First-principles data

r2SCAN+rVV10 run on Ru (0001), bare, reaction HfCp(NMe2)3 → C11H22HfN3* + H* (by C-H scission; HfCp(NMe2)3 = (cyclopentadienyl)tris(dimethylamido)hafnium) at a full inhibitor layer of pyridine (bound by pyridine → pyridine*; 2.5 per nm²), supercell area of 1.57 nm² (remark: an unconfirmed saddle) finished: partial charge of the reacting Ru atom at the transition state from Bader analysis = 0.04 e, partial charge of the reacting C atom at the transition state from Bader analysis = 0.60 e, partial charge of the reacting H atom at the transition state from Bader analysis = -0.23 e